1. CH3CH(CH3)OH adsorbed on Mo(110) precovered with 1.7 PhEt per nm², 1.75 nm² cell, PhEt: ethylbenzene: RPBE//rev-vdW-DF2 (remark: the same calculation in rev-vdW-DF2 missed its lab check on clean surfaces; the search may have missed a lower arrangement of the layer) adsorption energy (negative if bound) 0.25 eV
2. AlMe3 adsorbed on α-quartz SiO2(10-10) with 7.6 vicinal silanols per nm², coverage 0.76 per nm², intact: RPBE-D3//r²SCAN+rVV10 (remark: the same calculation in r2SCAN+rVV10 missed its lab check; counts from the monomer, though the vapour can be largely dimers) adsorption energy (negative if bound) -0.85 eV